crystal	symmetry	system	method	near-Fermi-level density of states (DOS, window half-width ≈ 0.2 eV) [states/eV per atom]
AuAg4In	C2/m	(100) slab, 13.0 Å film	r2SCAN meta-GGA	0.265